Calculated properties

TiTaGe [P4/nmm] / PBEsol+DMFT / largest lasting magnetic moment of any d shell in the paramagnetic regime: 0.150 μ_B / largest instantaneous d-electron local moment: 1.637 μ_B / quasiparticle mass enhancement: 1.133